{"formula": "TiTaC2", "sg": "R-3m", "xc": "r²SCAN", "highest zone-centre vibrational wavenumber excluding the longitudinal-optical (LO) shift [1/cm]": 732}